Simulation summary

## calcium tin chloride (CaSn2Cl6) [P21/c]
r²SCAN+rVV10 results
minimum Sn–Cl interatomic distance: 2.65 Å
minimum Ca–Cl interatomic distance: 2.74 Å